Rb2AuNbS4 (P2_1/m) / an optimally tuned hybrid (PBE-based, with a spin-orbit correction) / min. direct gap minus Eg (optimally tuned hybrid DFT) 0.09 eV
PbICl (Pnma) / an optimally tuned hybrid (PBE-based, with a spin-orbit correction) / min. direct gap minus Eg (optimally tuned hybrid DFT) 0.03 eV
Cd3Se2Br2 (P-4m2) / an optimally tuned hybrid (PBE-based, with a spin-orbit correction) / min. direct gap minus Eg (optimally tuned hybrid DFT) 0.00 eV
LiCdPS4 (I-4) / an optimally tuned hybrid (PBE-based, with a spin-orbit correction) / min. direct gap minus Eg (optimally tuned hybrid DFT) 0.38 eV
NaGeClF2 (P21/m) / an optimally tuned hybrid (PBE-based, with a spin-orbit correction) / min. direct gap minus Eg (optimally tuned hybrid DFT) 0.06 eV
Rb2Se3 (Cmc21) / an optimally tuned hybrid (PBE-based, with a spin-orbit correction) / min. direct gap minus Eg (optimally tuned hybrid DFT) 0.08 eV
NaBiTi2O6 (R3) / an optimally tuned hybrid (PBE-based, with a spin-orbit correction) / min. direct gap minus Eg (optimally tuned hybrid DFT) 0.08 eV
Cs2CaGeCl6 (Fm-3m) / an optimally tuned hybrid (PBE-based, with a spin-orbit correction) / min. direct gap minus Eg (optimally tuned hybrid DFT) 0.00 eV
ordered Mg0.5Hg1.5F3 (R32) / an optimally tuned hybrid (PBE-based, with a spin-orbit correction) / min. direct gap minus Eg (optimally tuned hybrid DFT) 0.26 eV
SrH2 (Fm-3m) / an optimally tuned hybrid (PBE-based, with a spin-orbit correction) / min. direct gap minus Eg (optimally tuned hybrid DFT) 2.42 eV
Li2HfN2 (P-3m1) / an optimally tuned hybrid (PBE-based, with a spin-orbit correction) / min. direct gap minus Eg (optimally tuned hybrid DFT) 0.87 eV